At the r2SCAN+rVV10 level, orthorhombic MoCoPd$_3$P$_5$ in Pbca, no. 61 shows a ρ$_{calc}$ of 7.18 g/cm3, an E$_{hull}$ (compound itself excluded from the hull) of 155 meV per atom, an atomisation energy per atom of 4.61 eV per atom and a D(E$_F$) of 0.39 per eV per atom.
According to DFT (r2SCAN), monoclinic GaSiO$_2$ in C2, no. 5 has a ρ$_{calc}$ of 3.49 g/cm3, an E$_{hull}$ (compound itself excluded from the hull) of 69 meV per atom, an atomisation energy per atom of 5.49 eV per atom and a D(E$_F$) of 0.05 per eV per atom.
At the DFT (r2SCAN) level, triclinic Na$_2$NiScO$_4$ in P$\bar{1}$, no. 2 shows a ρ$_{calc}$ of 4.13 g/cm3, an E$_{hull}$ (compound itself excluded from the hull) of 46 meV per atom and an atomisation energy per atom of 4.99 eV per atom.
At the r2SCAN+rVV10 level, orthorhombic AlO(NO$_3$) in Pca2$_1$, no. 29 shows a ρ$_{calc}$ of 2.77 g/cm3, an E$_{hull}$ (compound itself excluded from the hull) of 78 meV per atom and an atomisation energy per atom of 4.77 eV per atom.
According to DFT (r2SCAN), monoclinic Tc$_4$Os$_3$Al in P2/m, no. 10 has a ρ$_{calc}$ of 14.61 g/cm3, an E$_{hull}$ (compound itself excluded from the hull) of 55 meV per atom, an atomisation energy per atom of 6.80 eV per atom and a D(E$_F$) of 0.60 per eV per atom.
According to r2SCAN+U, Cr3O4 in I41/amd has a ρ$_{calc}$ of 5.02 g/cm3 and an E$_{hull}$ (compound itself excluded from the hull) of 81 meV per atom.
According to DFT (r2SCAN), monoclinic InWN$_3$ in C2/m, no. 12 has a ρ$_{calc}$ of 8.38 g/cm3, an E$_{hull}$ (compound itself excluded from the hull) of 69 meV per atom and an atomisation energy per atom of 5.20 eV per atom.
According to r2SCAN+rVV10, HgReO3 in P4mm has a ρ$_{calc}$ of 9.35 g/cm3, an E$_{hull}$ (compound itself excluded from the hull) of 85 meV per atom, an atomisation energy per atom of 4.79 eV per atom and a D(E$_F$) of 0.21 per eV per atom.
At the DFT (r2SCAN) level, monoclinic SrHfPtAu$_2$ in P2$_1$/m, no. 11 shows a ρ$_{calc}$ of 12.76 g/cm3, an E$_{hull}$ (compound itself excluded from the hull) of 70 meV per atom, an atomisation energy per atom of 5.03 eV per atom and a D(E$_F$) of 0.37 per eV per atom.
According to r2SCAN+U, TaMoO4 in P-421m has a ρ$_{calc}$ of 7.86 g/cm3 and an E$_{hull}$ (compound itself excluded from the hull) of -59 meV per atom.
At the r2SCAN+rVV10 level, monoclinic InGaS$_3$ in Cc, no. 9 shows a ρ$_{calc}$ of 3.90 g/cm3, an E$_{hull}$ (compound itself excluded from the hull) of 47 meV per atom and an atomisation energy per atom of 3.72 eV per atom.
According to DFT (r2SCAN), cubic Au$_6$AlSi in Fm$\bar{3}$m, no. 225 has a ρ$_{calc}$ of 15.13 g/cm3, an E$_{hull}$ (compound itself excluded from the hull) of 197 meV per atom, an atomisation energy per atom of 3.54 eV per atom and a D(E$_F$) of 0.32 per eV per atom.
At the DFT (r2SCAN) level, Sc2TaNiOs4B2 in P4/mbm shows a ρ$_{calc}$ of 13.75 g/cm3, an E$_{hull}$ (compound itself excluded from the hull) of -36 meV per atom, an atomisation energy per atom of 7.14 eV per atom and a D(E$_F$) of 0.52 per eV per atom.
At the r2SCAN+U level, LiFeP2O7 in C2 shows a ρ$_{calc}$ of 2.95 g/cm3 and an E$_{hull}$ (compound itself excluded from the hull) of 130 meV per atom.
According to DFT (r2SCAN), hexagonal V$_9$Os$_3$Ir$_2$B$_{22}$ in P$\bar{6}$m2, no. 187 has a ρ$_{calc}$ of 8.82 g/cm3, an E$_{hull}$ (compound itself excluded from the hull) of 24 meV per atom, an atomisation energy per atom of 6.65 eV per atom and a D(E$_F$) of 0.34 per eV per atom.
At the DFT (r2SCAN) level, trigonal Ba$_3$YN$_3$ in P$\bar{3}$, no. 147 shows a ρ$_{calc}$ of 4.97 g/cm3, an E$_{hull}$ (compound itself excluded from the hull) of 164 meV per atom, an atomisation energy per atom of 4.36 eV per atom and a D(E$_F$) of 0.33 per eV per atom.